Calculated properties

compound & space group & system & method & result \\
\hline
o-HfO2 & Pca2_1 & Mg-Y pair (Mg(Hf)–Y(Hf)) & r²SCAN & metastable (-1/-2) CTL above the VBM 0.83 eV; metastable (-2/-3) CTL above the VBM 0.69 eV \\
β-Ga2O3 & C2/m & S-Sn pair (S(O)–Sn(Ga)) & HSE & metastable (+3/+2) CTL above the VBM 1.73 eV; metastable (+3/+2) CTL below the CBM 2.45 eV; metastable (+2/+1) CTL above the VBM 0.56 eV; metastable (+2/+1) CTL below the CBM 3.62 eV \\